1. HfZr$_{2}$ (Cmcm, No. 63), (021) slab: r2SCAN meta-GGA vacuum work function 3.8 eV
2. Rh$_{2}$Pt$_{2}$Au (I4/mmm, No. 139), (105) slab: learned potential, on a structure that it relaxed and DFT didn't E$_{ads}$(N) (MLIP relaxation and energy) -0.19 eV, E$_{ads}$(O) (MLIP relaxation and energy) 0.50 eV, adsorption energy of N relative to that of O from a machine-learned potential (structures relaxed with the same potential) -0.69 eV
3. YMo$_{2}$ (Fd$\bar{3}$m, No. 227): GGA-PBE mass per unit volume 7.82 g/cm^3, signed distance to the hull of all other phases (positive above) 108 meV/atom, E$_{coh}$ per atom 5.49 eV atom⁻¹, N(E$_{F}$) 1.05 per eV per atom
4. LuTeBr (Pmmn, No. 59), (001) slab: r2SCAN+D4 γ$_{surf}$ 0.1 J m-2
5. LaNiGa (Pnma), (101) surface: RPBE non-dissociative N$_{2}$ adsorption energy with the RPBE functional -0.43 eV
6. Cs$_{2}$Li$_{3}$InO$_{4}$ (Ibam, No. 72): the study of doping limits (r2SCAN, against HSE06's band edges) VBM-referenced Fermi energy at the hole-doping limit 0.86 eV, n-type Fermi-level pinning position below the conduction band edge 1.19 eV
7. Cu$_{2}$ZnHfTe$_{4}$ (P$\bar{4}$2m, No. 111): r2SCAN+D4 volume 28 Å3/atom
8. B$_{4}$O$_{5}$S (P1, No. 1): r2SCAN+rVV10 formation energy per atom -2.2 eV atom⁻¹